{"formula": "adsorbed OH on Ir(111) with preadsorbed CH2CHCH2 at 2.9 per nm²", "case": "1.03 nm² cell", "xc": "optB88-vdW//rev-vdW-DF2", "remark": "the same calculation in rev-vdW-DF2 missed its lab check on clean surfaces", "formation energy (against H2O(g) and H2(g)) [eV]": 0.08, "change in adsorption energy from the clean surface (positive if weaker) [eV]": -0.10}
{"formula": "atomic H adsorbed on Al/Ir-terminated IrAl(110) precovered with 15.6 Al per nm²", "case": "1.02 nm² cell", "xc": "rev-vdW-DF2", "remark": "this method missed its lab check on clean surfaces", "formation energy (against H2(g)) [eV]": -0.19, "change in adsorption energy from the clean surface (positive if weaker) [eV]": 0.43}